Simulation summary

According to GGA-PBEsol, the band of the antisymmetric deformation of CH3 bonded to Ge (2 modes per cell) at the reacting site after the step SiH3CH3(g) → SiH3* + CH3* (at the two atoms of one dimer (bare Ge and bare Ge)) on otherwise H-covered Si(001)-2×1 (2.4 nm² cell) (remark: the product may have lower forms) has an intensity-weighted mean harmonic frequency of 1377 cm-1.
According to HSE06 at r2SCAN's lattice, B on Si's site next to S on O's site in alpha-quartz SiO2 (P3221) (charge +2, C1 symmetry, local vibrational mode: the highest of 2) (remark: its lab check passed, but had no case like this) has an ω_harm of 1500 cm-1.